DFT results

Compound; Space group; Theory; Remark; Formation energy from the elements [eV per atom]
SnGeSTe; Pm; rVV10; -; -0.31
Pd2La3Ge4; C2/m; MS2; doubtful: it includes the strain energy of another functional's geometry; -0.96
PdIrCoY4; P2/m; GGA-PBEsol; -; -0.53
BiCa4Sb3O14; C2/m; r²SCAN; -; -2.28